Computed values

r²SCAN run on AuIn6Ge2 (space group P-62m) finished: V_zz(Ge) = 1.37 ×10²¹ V/m², Ge-site field-gradient asymmetry parameter = 0.00, unsigned quadrupole coupling constant (QCC) of Ge = 6.47 MHz, frequency of the uppermost Ge NQR line = 1.08 MHz
r²SCAN run on Sc₅TiAu₆ (space group Immm, No. 71) finished: V_zz(Ti) = 0.26 ×10²¹ V/m², Ti-site field-gradient asymmetry parameter = 0.45, unsigned quadrupole coupling constant (QCC) of Ti = 1.58 MHz, frequency of the uppermost Ti NQR line = 0.332 MHz
r²SCAN run on Nb4NiB (space group P4/mcc) finished: V_zz(Nb) = 7.00 ×10²¹ V/m², Nb-site field-gradient asymmetry parameter = 0.56, unsigned quadrupole coupling constant (QCC) of Nb = 54.2 MHz, frequency of the uppermost Nb NQR line = 8.79 MHz, V_zz(Ni) = -0.13 ×10²¹ V/m², Ni-site field-gradient asymmetry parameter = 0.00
r²SCAN run on YHfRh (space group Pnma, No. 62) finished: V_zz(Rh) = 12.9 ×10²¹ V/m², Rh-site field-gradient asymmetry parameter = 0.53
r²SCAN run on TiNbMoPd (space group P4mm, No. 99) finished: V_zz(Ti) = 0.90 ×10²¹ V/m², Ti-site field-gradient asymmetry parameter = 0.00, unsigned quadrupole coupling constant (QCC) of Ti = 5.36 MHz, frequency of the uppermost Ti NQR line = 1.15 MHz, V_zz(Nb) = 3.94 ×10²¹ V/m², Nb-site field-gradient asymmetry parameter = 0.00
r²SCAN run on Ca3Ga2GeSi (space group Imm2) finished: V_zz(Ge) = -3.57 ×10²¹ V/m², Ge-site field-gradient asymmetry parameter = 0.45, unsigned quadrupole coupling constant (QCC) of Ge = 16.9 MHz, frequency of the uppermost Ge NQR line = 2.77 MHz, V_zz(Si) = -1.23 ×10²¹ V/m², Si-site field-gradient asymmetry parameter = 0.86
r²SCAN run on YMnNiSi₂ (space group I-4m2, No. 119) finished: V_zz(Ni) = 1.47 ×10²¹ V/m², Ni-site field-gradient asymmetry parameter = 0.00, unsigned quadrupole coupling constant (QCC) of Ni = 5.75 MHz, frequency of the uppermost Ni NQR line = 2.87 MHz, V_zz(Si) = -2.19 ×10²¹ V/m², Si-site field-gradient asymmetry parameter = 0.75
r²SCAN+U run on K₂Fe(TeO₄)₂·2H₂O (space group P-1, No. 2) finished: V_zz(K) = 1.43 ×10²¹ V/m², K-site field-gradient asymmetry parameter = 0.21, unsigned quadrupole coupling constant (QCC) of K = 2.09 MHz, frequency of the uppermost K NQR line = 1.05 MHz, V_zz(Fe) = 17.9 ×10²¹ V/m², Fe-site field-gradient asymmetry parameter = 0.11